First-principles data

When a substitutional zinc impurity at the germanium site in rutile germanium oxide (in its lowest form at each charge) is calculated with HSE06 (remark: the supercell may bias an open shell's anisotropy; not checked against measurements), the minimum principal component of the elastic dipole tensor for q = 0 (positive = expansive) is 8.6 eV, the middle principal value of the elastic dipole tensor P$_{ij}$ at q = 0 (positive = expands the crystal) is 15.1 eV and the elastic dipole tensor, max. principal value (q = 0, > 0 for expansion) is 17.2 eV.